At the DFT-r2SCAN level, a Zn atom (bonded to 5 O; 2.51 Å from the defect) at interstitial H (charge -1; as a hydroxyl; nearest metals Zn at 2.5 Å, Ga at 2.5 Å, In at 2.6 Å, In at 2.7 Å and Zn at 3.0 Å) in amorphous InGaZnO4 with a low mass density of 5.24 g cm⁻³ (remark: not checked against measurements; a learned potential made the glass; metals trap two of the electrons, and in HSE06 such forms are almost never as stable as charge +1; includes a lasting rearrangement of the glass; without the cell's charged background, about 0.2 eV higher per unit of positive charge; with the core hole its sign may differ) shows an initial-state Zn 1s core-level binding energy shift relative to the Zn average in the defect-free film of -0.39 eV and an initial-state chemical shift of the Zn 1s XPS binding energy from the same atom's defect-free value of -0.19 eV.